First-principles data

Mg2Cd2CaZnO6 (space group Cm) by SevenNet-0 (machine-learned potential) (remark: doubtful: the cell and its end members may not have kept one structure) → mixing energy relative to MgCdZnO3 and MgCdCaO3 in the Cm structure 10.93 meV/atom